compound, case, functional, remark, Zn 2p binding energy relative to the average for zinc in the defect-free film [eV]
amorphous Ga-Zn oxide (Ga:Zn = 1:5), "Zn atom (neighbours O at 1.92, 1.96, 2.00 and 2.08 Å; nearest metal Zn at 2.99 Å), defect-free, quenched sample 6", LAK ΔSCF on r2SCAN geometries, not checked against measurements; a learned potential made the glass, -0.16